{"formula": "NbW2MoSe8", "sg": "Pmm2", "case": "+2% uniaxial strain along [001]", "xc": "rev-vdW-DF2", "a [Å]": 3.328, "b [Å]": 12.87, "cell length c [Å]": 5.905, "density [g/cm3]": 7.801, "average nearest-neighbor distance ⟨d_NN⟩ [Å]": 2.555, "shortest Se–X distance (X in the first shell) [Å]": 2.548}
{"formula": "hexagonal K5NaS3", "sg": "P-62m", "xc": "r2SCAN", "a [Å]": 8.585, "cell length c [Å]": 4.595, "density [g/cm3]": 1.781, "average nearest-neighbor distance ⟨d_NN⟩ [Å]": 2.959}
{"formula": "Li13Sn5", "sg": "P-3m1", "xc": "r2SCAN", "a [Å]": 4.687, "cell length c [Å]": 17.03, "density [g/cm3]": 3.504, "average nearest-neighbor distance ⟨d_NN⟩ [Å]": 2.799, "measured": "a = 4.7, c = 17.12 Å (trigonal), density 3.46 g/cm³"}
{"formula": "hexagonal ordered Sn1.5Si1.5P4", "sg": "P-6", "case": "at a pressure of 1 GPa", "xc": "PBEsol", "a [Å]": 10.09, "cell length c [Å]": 3.841, "density [g/cm3]": 3.375, "average nearest-neighbor distance ⟨d_NN⟩ [Å]": 2.324}